Computed values

Compound	Case	Functional	Remark	Result
bare, unpassivated (110) InP	surface P atom (bonded to 3 In, and to F of the adsorbate; 0.4 Å below the adsorbate-free surface's top heavy atom) beside reacted XeF2 (split into Xe (with no bond to the surface), F (on P) and F (on In)), surface concentration Γ = 0.68 nm⁻²	r2SCAN ΔSCF on r2SCAN+rVV10 geometries	its lab check passed, but had no case like this; other products may be lower	P 2p3/2 core-electron binding energy (CEBE) from the adsorbate-free substrate's vacuum level on a scale anchored to one measured line 135.25 eV; P 2p3/2 relative binding energy (substrate line set to zero) 1.93 eV; initial-state component of the P 2p3/2 binding energy shift with respect to the substrate line 1.47 eV; final-state contribution to the P 2p3/2 core-level shift relative to the substrate peak 0.46 eV
Ru(0001) slab with an ordered (2×2) overlayer of O adatoms in threefold hcp positions (¼ monolayer)	P atom (in ClP; bonded to Cl, and to O and 2 Ru of the surface) of reacted PCl3 (split into ClP (on O and Ru) and 2 × Cl (on Ru)), surface concentration Γ = 0.99 nm⁻²	r2SCAN ΔSCF on r2SCAN+rVV10 geometries	its lab check passed, but had no case like this; other products may be lower	P 2p3/2 core-level binding energy relative to E_F (calibrated against one experimental peak) 130.45 eV
Si(100)-p(2×2) (clean, buckled dimers)	P atom (bonded to 3 Cl, and to Si of the surface) of intact adsorbed PCl3, surface concentration Γ = 0.85 nm⁻²	PBEsol ΔSCF on r2SCAN+rVV10 geometries	its lab check passed, but had no case like this; at best metastable, as a reacted form is lower; less sure, as electrons probably drifted into a level that the hole pulls down	P 2p3/2 core-electron binding energy (CEBE) from the adsorbate-free substrate's vacuum level on a scale anchored to one measured line 137.80 eV
gaseous triethylphosphine (PEt3)	P atom (bonded to 3 C), isolated gas-phase molecule	RPBE ΔSCF on r2SCAN+rVV10 geometries	-	P 2p3/2 binding energy (referenced to the vacuum level, calibrated to one measured line) 135.30 eV; phosphorus 2p3/2 core-electron binding energy shift (ΔCEBE) from P bonded to 3 H in gaseous PH₃ -1.74 eV
amorphous Al2O3 with 7.2 F per nm²	P atom (bonded to 3 H, and to Al of the surface) of intact adsorbed PH3, coverage 0.90 per nm²	HSE06 ΔSCF on r2SCAN+rVV10 geometries	its lab check passed, but had no case like this; one small patch, and a learned potential made the glass; the surface is metastable, as it has a lower form	P 2p3/2 core-electron binding energy (CEBE) from the adsorbate-free substrate's vacuum level on a scale anchored to one measured line 138.46 eV
bare, unpassivated (110) RuAl	P atom (bonded to 3 H, and to Ru of the surface) of intact adsorbed PH3, surface concentration Γ = 1.00 nm⁻²	PBEsol ΔSCF on r2SCAN+rVV10 geometries	its lab check passed, but had no case like this; at best metastable, as a reacted form is lower	P 2p3/2 core-level binding energy relative to E_F (calibrated against one experimental peak) 130.53 eV
gaseous (tert-butyl)phosphine (PH2(tBu))	P atom (bonded to 2 H and C), isolated molecule	r2SCAN ΔSCF on r2SCAN+rVV10 geometries	-	P 2p3/2 binding energy (referenced to the vacuum level, calibrated to one measured line) 135.99 eV; phosphorus 2p3/2 core-electron binding energy shift (ΔCEBE) from P bonded to 3 H in gaseous PH₃ -1.05 eV; initial-state component of the P 2p3/2 binding energy shift with respect to P coordinated by 3 H atoms in gaseous PH₃ -0.37 eV; final-state term of ΔBE(P 2p3/2) vs. gas-phase PH₃ (reference P bonded to 3 H) -0.68 eV
bare GaP(110)	surface P atom (bonded to 3 Ga; level with the surface's top heavy atom; one of 6 alike)	r2SCAN ΔSCF on r2SCAN+rVV10 geometries	-	P 2p3/2 binding energy (referenced to the vacuum level, calibrated to one measured line) 133.49 eV; P 2p3/2 relative binding energy (substrate line set to zero) -0.28 eV; initial-state component of the P 2p3/2 binding energy shift with respect to the substrate line -0.40 eV; final-state contribution to the P 2p3/2 core-level shift relative to the substrate peak 0.12 eV